reaction RuO(EtCp)* → Ru(EtCp)* + O* on Ru(10-15) precovered with 11.8 O per nm², periodic surface cell of 1.35 square nanometres by r2SCAN+rVV10//rev-vdW-DF2 (remark: the same calculation in rev-vdW-DF2 missed its lab check on clean surfaces' barriers; the layer rearranges into a higher form than its reference, and a lower one may exist; the search may have missed a lower arrangement of the layer) -> activation barrier relative to the adsorbed reactant 1.04 eV
F on O's site in amorphous InGaZnO4 of low density (4.75 g/cm³), at an O site originally bonded to Zn at 2.06 Å, In at 2.07 Å, In at 2.09 Å by HSE06 (remark: a learned potential made the glass; not checked against measurements; one site in one model) -> Fermi level, counted upwards from the conduction band minimum, at which the ion takes two electrons and parts into a neutral O vacancy and a distant ion (charge +1) -0.34 eV
non-crystalline In-Ga oxide of metal composition In:Ga = 1:5, O atom (bonded to 3 Ga; 2.76 Å from the defect) at an O vacancy holding one H (charge +1; as H on metal; the missing O was bonded to 4 Ga; nearest metals Ga at 1.9 Å, Ga at 2.1 Å, Ga at 2.5 Å, Ga at 2.7 Å and Ga at 3.0 Å) by LAK on r2SCAN geometries (remark: such values missed their lab check; a learned potential made the glass; the structure isn't a minimum in HSE06; includes a lasting rearrangement of the glass) -> ¹⁷O quadrupolar coupling constant C_Q 6.50 MHz
HfO2 (Pca21, no. 29), hafnium-site magnesium, charge -1, spin 1/2, about C1 symmetry, nucleus: O with 3 Hf at 2.05 to 2.14 Å, 2.83 Å from the atom with the most spin by r2SCAN on HSE06 geometries (remark: this charge is never the stable one; the electron may be partly the host's own) -> ¹⁷O quadrupole coupling constant -1.19 MHz, Voronoi spin population of the atom 0.019 electrons
α-cristobalite SiO2(101) with 4.9 single silanols per nm², band of the O-H stretch of weakly hydrogen-bonded OH bonded to Si (the lower in wavenumber of 2 such; one mode per cell) at the reacting site before the step O-H* + GaMe3 → O-GaMe2* + CH4, 1.6 nm² cell by rev-vdW-DF2 (remark: such values missed their lab check in r2SCAN+rVV10) -> harmonic frequency 3540 1/cm
non-crystalline In-Ga oxide of metal composition In:Ga = 1:2, Ga atom (bonded to 5 O at 1.90 to 2.18 Å) (the higher in coupling of 2 such), defect-free quenched configuration #4 by LAK on r2SCAN geometries (remark: such values missed their lab check; a learned potential made the glass) -> C_Q(⁷¹Ga) -11.0 MHz
Ruddlesden-Popper Sr5Ti4O13 with 4 Sr replaced by Pb per 2 formula units, lowest-energy configuration found, relaxed to zero stress, space group P-1 by r2SCAN+rVV10 (remark: not checked against measurements) -> largest O displacement magnitude u_max from ideal positions 0.65 Å
HfZrO4 (Pc), Sc on Hf's site next to a vacancy of O, on the O site with 2 Hf + 1 Zr neighbours at a mean 2.11 Å, net spin 1 μB at charge +2 and 0 μB at charge +1 by r²SCAN (remark: one charge would lose its carrier to a band) -> ΔQ (+2/+1) 2.38 amu^½ Å, maximum atomic displacement between charge states +2 and +1 0.14 Å
Zn diffusion in bulk fcc Rh by PBEsol (remark: the same calculation in r2SCAN missed its lab check) -> excess energy of Zn on a substitutional site over the most favorable Zn configuration there 0.00 eV, energy of substitutional Zn paired with an Rh-site vacancy, relative to the lowest-energy Zn state there 2.00 eV
wurtzite AlN (P63mc, no. 186), aluminum-site titanium, charge 0, spin 1/2, about Cs symmetry, nucleus: N with 3 Al at 1.86 to 1.88 Å and 1 Ti at 2.00 Å, 2.0 Å from the atom with the most spin, mean of 2 alike by r2SCAN on HSE06 geometries (remark: in a test radical the isotropic part was over 25% off the all-electron value) -> isotropic part of the nitrogen-14 hyperfine tensor -1.32 MHz, axial part b of the ¹⁴N hyperfine interaction (A∥ = a_iso + 2b) 1.10 MHz
H2O* + I* -> HI* + OH* step on the Al-terminated Ni2Al3(10-11) slab by harmonic transition-state theory on RPBE//rev-vdW-DF2 -> log10(k_rev/s⁻¹) at 300 °C, per site at unit coverages 11.6
amorphous In-Zn oxide (In:Zn = 5:1), O atom (bonded to 3 In and 1 Zn at 2.07 to 2.19 Å), defect-free, quenched sample 4 by LAK on r2SCAN geometries (remark: such values missed their lab check; a learned potential made the glass) -> ¹⁷O quadrupolar coupling constant C_Q 1.74 MHz